When W on Ga's site with added H (charge +4; 5.9 Å into the amorphous InGaZnO4 from the interface; nearest its centre are O at 1.6 Å, O at 1.8 Å and H at 2.1 Å) in a stack of SiO2 on InGaZnO4 (both amorphous, model 2) is calculated with PBEsol on HSE06 geometries (remark: atoms' shifts narrowly missed their lab check; one small model of the interface; includes a wider rearrangement of the stack), the defect-induced initial-state O 1s CLS of a single atom at 1.6 Å from the centre of the defect is 0.33 eV, the defect-induced initial-state O 1s CLS of a single atom at 1.8 Å from the centre of the defect is 1.14 eV, the change in O 1s binding energy on introducing the defect (initial-state model, single atom, lower in value of 2 kinds of site 2.2 Å from the defect centre) is 0.86 eV, the defect-induced O 1s core-level binding energy shift (initial-state approximation, single atom at 2.2 Å from the defect centre, higher-valued of 2 groups there) is 1.23 eV, the defect-induced initial-state Zn 2p CLS of a single atom at 2.3 Å from the centre of the defect is 0.54 eV and the defect-induced initial-state Zn 2p CLS of a single atom at 2.5 Å from the centre of the defect is 0.45 eV.
When an O atom (bonded to 1 In, 2 Ga and 1 Zn at 1.86 to 2.22 Å) in amorphous InGaZnO4 (defect-free, quenched sample 3) is calculated with r2SCAN meta-GGA (remark: such values missed their lab check; a learned potential made the glass), the C_Q (e²qQ/h) of ¹⁷O is 1.82 MHz and the quadrupolar asymmetry is 0.59.